monoclinic GaO(OH) in Cm by r²SCAN -> largest coupling of a shear thickness vibration 1.6 %, largest transverse coefficient e31,f of a clamped film 0.49 C/m², largest harvesting figure e31,f²/ε 2.1 GPa